- amorphous InGaZnO4 (a-InGaZnO4), In atom (bonded to 6 O at 2.04 to 2.45 Å), defect-free, quenched sample 4: HSE06 on r2SCAN geometries (remark: such values missed their lab check, which had only other elements; a learned potential made the glass) C_Q (e²qQ/h) of ¹¹⁵In 78 MHz